Calculated properties

| compound | symmetry | functional | result | experimental value |
|---|---|---|---|---|
| Zr6CoSn2 | P-62m, #189 | phonons alone in r²SCAN, at 300 K | mean free path of electrons at 300 K 2.2 nm | - |
| Sr3SiI2 | Immm | r²SCAN+rVV10 | energy of formation -1.25 eV per atom | - |
| AuRhS2 | C2/m, #12 | r2SCAN meta-GGA | net moment 0.00 μB per atom | - |
| TlBa2PbO6 | R-3, #148 | r2SCAN meta-GGA | energy above competing phases 84 meV/atom; states at Fermi level 0.32 per eV per atom | - |
| LiZnAs | P6_3mc, #186 | HSE06 hybrid DFT | calculated least direct gap 1.37 eV | LiZnAs (F-43m): band gap = 1.5 eV (direct) |
| CuAl2-type CuIn2 | I4/mcm, #140 | PBEsol with the coupling to phonons | Sommerfeld coefficient γ 3.66 mJ/(mol K²) | - |
| K4HgP2 | R-3m, #166 | G0W0 with spin-orbit coupling | calculated band gap 2.13 eV | - |
| CsAuP | C2/m, #12 | r²SCAN+rVV10 | volume 29.2 Å³ per atom | - |
| LiZrIr2 | P6_3/mmc, #194 | r2SCAN meta-GGA | volume 16.3 Å³ per atom | - |
| MoO3 | R3c, #161 | r²SCAN+rVV10 | net moment 0.00 μB per atom | - |
| NaCu2P2 | I4/mmm, #139 | DFT (PBEsol) | phonon-limited resistivity at 300 K along the best direction 8.27 μΩ cm; ratio of the highest to the lowest resistivity by direction 1.39; resistivity at 300 K of a square wire 8 nm wide 25.8 μΩ cm | - |
| Ta3Ga | Pm-3n, #223 | r2SCAN meta-GGA | lowest optical vibration at Γ -37 cm⁻¹; highest vibration at Γ, without the longitudinal shift 231 cm⁻¹ | - |